DFT results

* ZnSrSeO₅ (space group C2/c, monoclinic), on the lattice of SrZnTeO5: HSE06 average distance from each atom to its closest neighbor 1.928 Å, average of the 6 shortest interatomic distances from the Se site 1.844 Å
* sodium zinc arsenate (space group I-4, tetragonal), +2% uniaxial strain along [100]: r2SCAN ε_s 7.4